compound & case & functional & remark & result \\
\hline
hydroxylated monoclinic ZrO2(-111), with 4.5 bridging OH per nm² & surface O atom (bonded to 3 Zr, and to Zr of the adsorbate; 1.0 Å below the adsorbate-free surface's top heavy atom) beside the adsorbed product of the step O-Zr(C5H5)(NMe2)2* → O-ZrH(C5H5)(NMe2)* + MeN=CH2 (earlier: ZrCp(NMe2)3 binds at O-H and loses NMe2 as HNMe2), coverage 0.75 per nm² & HSE06 ΔSCF on r²SCAN+rVV10 geometries & its lab check passed, but had no case like this; the product may have lower forms & O 1s binding energy (referenced to the vacuum level of the adsorbate-free surface, calibrated to one measured line) 534.66 eV; O 1s relative binding energy (substrate line set to zero) 0.02 eV \\
Ga silicate Ga-O scission by H$_{2}$O$_{2}$(aq) (cluster model Ga(OH)$_{2}$(H$_{2}$O)-OSi(OH)$_{3}$, no O-O scission) & 3 further explicit waters, etchant at 1 mol/L, a path on which the metal first binds the new group & r²SCAN-D4/SMD//B3LYP-D4 & this method missed its lab check; includes the metal's uptake of water; the metal may hold too few waters; forms with a further bridge, which can be much lower, were left out & relative Gibbs energy of IM3 (bond unbroken, new non-aqua ligand on the metal center, separated reactants = 0, 25 °C) 3.0 kJ/mol; G$_{rel}$ of the 4th TS (Ga–O bond-breaking step, 25 °C, separated reactants as reference) 22.9 kJ/mol; Gibbs free energy of the product complex relative to the separated reactants at 25 °C -0.4 kJ/mol \\
non-crystalline HfO$_{2}$ layer over a non-crystalline InGaZnO$_{4}$ underlayer & O atom (bonded to 1 H at 0.98 Å and 2 Ga at 1.86 to 1.90 Å; bonded to the added H; 4.2 Å into the amorphous InGaZnO4 from the interface) at a Ga vacancy with added 2 H (charge +2; spin moment 1 μB; 2.3 Å into the amorphous InGaZnO4 from the interface) in a stack & r²SCAN ΔSCF on HSE06 geometries & atoms' shifts narrowly missed their lab check; one small model of the interface; the mean of any spin-split line; includes a wider rearrangement of the stack; atoms move off their sites & O 1s CLS vs. mean BE inside defect-free a-InGaZnO$_{4}$ 2.06 eV \\
amorphous Ga-Zn-O with Ga:Zn = 2:1 & Zn atom (with a share of the trapped electrons; neighbours O at 1.98, 2.02 and 2.09 Å; nearest metal Ga at 2.37 Å; 3.27 Å from the defect) at interstitial H (charge -1; as a hydroxyl; nearest metals Ga at 2.4 Å, Ga at 2.4 Å, Ga at 2.6 Å, Ga at 2.9 Å and Ga at 3.0 Å) & r2SCAN & such values missed their lab check; a learned potential made the glass; metals trap two of the electrons; includes a lasting rearrangement of the glass & ⁶⁷Zn quadrupolar coupling constant C_Q -21.4 MHz; quadrupole asymmetry parameter η 0.61 \\